Simulation summary

Compound  Method  Minimum bond length from adsorbed-species cobalt to surface aluminum [Å]  Shortest adsorbate-surface Co-Co bond length [Å]  Minimum bond length from adsorbed-species carbon to surface cobalt [Å]  Minimum bond length from adsorbed-species hydrogen to surface cobalt [Å]  Minimum bond length from adsorbed-species chlorine to surface cobalt [Å]  Longest intra-adsorbate Co-C bond length [Å]
Co(CH3C(CH2)CH3)Cl adsorbed on Al/Co-terminated CoAl(110)  rev-vdW-DF2  2.28  2.53  2.22  1.84  2.29  2.00